TiTa₃B₄ (Pmm2, orthorhombic), +1.2% uniaxial strain along [001]
functional: PET-OMat-S (machine-learned potential)
strain energy per atom: 2.398 meV per atom
uniaxial stress (tension positive): 5.528 GPa

AsSe (P2₁/c, monoclinic), +1% uniaxial strain along [010]
functional: MACE-MPA-0+D3(BJ) (machine-learned potential)
strain energy per atom: 0.159 meV per atom
uniaxial stress (tension positive): 0.184 GPa

In2Ga3P4Sb (R3m), -4.5% uniaxial strain along [11-20]
functional: r²SCAN
strain energy per atom: 16.98 meV per atom
uniaxial stress (tension positive): -5.097 GPa

double perovskite NaLa₂TaO₆, -0.5% biaxial strain in the (001) plane
functional: r²SCAN
strain energy per atom: 0.522 meV per atom
average in-plane stress (tensile positive): -1.045 GPa

Ag₂GeS₃ (Cc, monoclinic), -1.5% biaxial strain in the (001) plane
functional: GGA-PBEsol
strain energy per atom: 3.078 meV per atom
average in-plane stress (tensile positive): -1.392 GPa

Ba₂AlGaSn₂H₂ (P3m1, trigonal), +2.25% uniaxial strain along [0001], other dimensions held
functional: PET-OMAD-S (machine-learned potential)
strain energy per atom: 1.615 meV per atom
uniaxial stress (tension positive): 0.970 GPa

HfZrTiSe₆ (Cm, monoclinic), +2% uniaxial strain along [100], other dimensions held
functional: r²SCAN+D3(BJ)
strain energy per atom: 3.434 meV per atom
uniaxial stress (tension positive): 2.373 GPa

Si₂GeSn (Pmm2, orthorhombic), +4.5% biaxial strain in the (001) plane, other dimensions held
functional: GGA-PBEsol
strain energy per atom: 43.60 meV per atom
average in-plane stress (tensile positive): 5.938 GPa

Li₃AsO₄ (P-43n, cubic), +3% biaxial strain in the (001) plane, other dimensions held
functional: PET-OMAD-S (machine-learned potential)
strain energy per atom: 8.261 meV per atom
average in-plane stress (tensile positive): 3.920 GPa

TaNbAs₂ (Imm2, orthorhombic), -1.2% biaxial strain in the (001) plane
functional: HSE06
strain energy per atom: 5.847 meV per atom
average in-plane stress (tensile positive): -4.536 GPa

TiAl₂ (Cmmm, orthorhombic), +2.25% biaxial strain in the (100) plane
functional: PET-OMat-S (machine-learned potential)
strain energy per atom: 9.177 meV per atom
average in-plane stress (tensile positive): 4.060 GPa

Föppl-structure LiO, -4.5% biaxial strain in the (10-10) plane
functional: GGA-PBEsol
strain energy per atom: 22.14 meV per atom
average in-plane stress (tensile positive): -10.03 GPa